Q: What does r2SCAN give for Sr4PtAg3 (#25)?
A: The R at λ = 450 nm is 50 %, the R at λ = 550 nm is 51 %, the R at λ = 633 nm is 55 % and the R at λ = 650 nm is 55 %.

Task: estimate the r²SCAN+rVV10 result for La8GeSe4S3 (R-3m).
Answer: R at λ = 450 nm 21 %, R at λ = 550 nm 22 %, R at λ = 633 nm 25 % and R at λ = 650 nm 27 %

Q: What does r2SCAN give for Ti2Sn3 (#64)?
A: The R at λ = 450 nm is 50 %, the R at λ = 550 nm is 52 %, the R at λ = 633 nm is 54 % and the R at λ = 650 nm is 55 %.

Task: estimate the r2SCAN result for ZrSnTe (#139).
Answer: R at λ = 450 nm 47 %, R at λ = 550 nm 48 %, R at λ = 633 nm 53 % and R at λ = 650 nm 53 %

Task: estimate the r2SCAN result for Sr2Zn3Al (Fmmm).
Answer: R at λ = 450 nm 36 %, R at λ = 550 nm 64 %, R at λ = 633 nm 77 % and R at λ = 650 nm 79 %

Task: estimate the r2SCAN result for Cu3Au3Al2 (#47).
Answer: R at λ = 450 nm 53 %, R at λ = 550 nm 55 %, R at λ = 633 nm 63 % and R at λ = 650 nm 66 %

Q: What does r2SCAN give for VPt8 (#139)?
A: The R at λ = 450 nm is 72 %, the R at λ = 550 nm is 75 %, the R at λ = 633 nm is 78 % and the R at λ = 650 nm is 78 %.

Q: What does r2SCAN give for Ta4WIr5 (#123)?
A: The R at λ = 450 nm is 57 %, the R at λ = 550 nm is 51 %, the R at λ = 633 nm is 46 % and the R at λ = 650 nm is 44 %.

Q: What does r2SCAN give for Sr2GaSi3 (Fmmm)?
A: The R at λ = 450 nm is 35 %, the R at λ = 550 nm is 27 %, the R at λ = 633 nm is 28 % and the R at λ = 650 nm is 33 %.

Task: estimate the r2SCAN result for LaAu5Al2 (Immm).
Answer: R at λ = 450 nm 54 %, R at λ = 550 nm 65 %, R at λ = 633 nm 71 % and R at λ = 650 nm 72 %

Task: estimate the r2SCAN result for Pd4Zn3Si (#139).
Answer: R at λ = 450 nm 34 %, R at λ = 550 nm 52 %, R at λ = 633 nm 70 % and R at λ = 650 nm 73 %

Q: What does r2SCAN give for Pd3Tl2Se2 (#166)?
A: The R at λ = 450 nm is 38 %, the R at λ = 550 nm is 36 %, the R at λ = 633 nm is 39 % and the R at λ = 650 nm is 40 %.

Q: What does r2SCAN give for U2PN2 (#164)?
A: The R at λ = 450 nm is 45 %, the R at λ = 550 nm is 43 %, the R at λ = 633 nm is 36 % and the R at λ = 650 nm is 35 %.

Q: What does r2SCAN give for Zr5Sb3P (#193)?
A: The R at λ = 450 nm is 48 %, the R at λ = 550 nm is 51 %, the R at λ = 633 nm is 57 % and the R at λ = 650 nm is 57 %.

Task: estimate the r2SCAN result for BaPd2InGa (#129).
Answer: R at λ = 450 nm 44 %, R at λ = 550 nm 65 %, R at λ = 633 nm 69 % and R at λ = 650 nm 68 %

Task: estimate the r2SCAN result for YMg6Zr (#187).
Answer: R at λ = 450 nm 58 %, R at λ = 550 nm 59 %, R at λ = 633 nm 62 % and R at λ = 650 nm 62 %

Task: estimate the r2SCAN result for Mg2Pt4Cu2B (#139).
Answer: R at λ = 450 nm 56 %, R at λ = 550 nm 52 %, R at λ = 633 nm 49 % and R at λ = 650 nm 50 %

Task: estimate the r²SCAN+rVV10 result for Sr3Y3ScTe8 (#166).
Answer: R at λ = 450 nm 29 %, R at λ = 550 nm 22 %, R at λ = 633 nm 18 % and R at λ = 650 nm 18 %

Task: estimate the r²SCAN+rVV10 result for YSe3 (#63).
Answer: R at λ = 450 nm 37 %, R at λ = 550 nm 67 %, R at λ = 633 nm 69 % and R at λ = 650 nm 69 %

Task: estimate the r2SCAN result for Ni2CuSi4 (#166).
Answer: R at λ = 450 nm 48 %, R at λ = 550 nm 50 %, R at λ = 633 nm 47 % and R at λ = 650 nm 48 %

Q: What does r2SCAN give for ScIr2 (#194)?
A: The R at λ = 450 nm is 64 %, the R at λ = 550 nm is 65 %, the R at λ = 633 nm is 66 % and the R at λ = 650 nm is 65 %.

Q: What does r2SCAN give for Ti2Pd2Cu2GaAl (#115)?
A: The R at λ = 450 nm is 42 %, the R at λ = 550 nm is 41 %, the R at λ = 633 nm is 45 % and the R at λ = 650 nm is 46 %.

Task: estimate the r2SCAN result for Sr2Au15In2 (R-3m).
Answer: R at λ = 450 nm 52 %, R at λ = 550 nm 62 %, R at λ = 633 nm 70 % and R at λ = 650 nm 71 %

Task: estimate the r2SCAN result for Mg5Pt3 (I4/mcm).
Answer: R at λ = 450 nm 54 %, R at λ = 550 nm 55 %, R at λ = 633 nm 64 % and R at λ = 650 nm 67 %

Q: What does r2SCAN give for orthorhombic PdSn?
A: The R at λ = 450 nm is 59 %, the R at λ = 550 nm is 60 %, the R at λ = 633 nm is 62 % and the R at λ = 650 nm is 62 %.

Task: estimate the r2SCAN result for Nb2Ni3Pt4 (#12).
Answer: R at λ = 450 nm 60 %, R at λ = 550 nm 59 %, R at λ = 633 nm 58 % and R at λ = 650 nm 58 %

Q: What does r2SCAN give for TiFe2Al5 (#139)?
A: The R at λ = 450 nm is 52 %, the R at λ = 550 nm is 54 %, the R at λ = 633 nm is 56 % and the R at λ = 650 nm is 56 %.

Task: estimate the r2SCAN result for Pt2CdZn (#123).
Answer: R at λ = 450 nm 51 %, R at λ = 550 nm 58 %, R at λ = 633 nm 61 % and R at λ = 650 nm 61 %

Task: estimate the r2SCAN result for Zr5Al3P (P63/mcm).
Answer: R at λ = 450 nm 47 %, R at λ = 550 nm 51 %, R at λ = 633 nm 52 % and R at λ = 650 nm 54 %

Task: estimate the r2SCAN result for Co3Rh2 (Immm).
Answer: R at λ = 450 nm 64 %, R at λ = 550 nm 66 %, R at λ = 633 nm 67 % and R at λ = 650 nm 67 %

Q: What does r2SCAN give for Ni2CuAl (#139)?
A: The R at λ = 450 nm is 51 %, the R at λ = 550 nm is 56 %, the R at λ = 633 nm is 62 % and the R at λ = 650 nm is 63 %.

Task: estimate the r2SCAN result for MgCuSn (P-62m).
Answer: R at λ = 450 nm 69 %, R at λ = 550 nm 70 %, R at λ = 633 nm 67 % and R at λ = 650 nm 67 %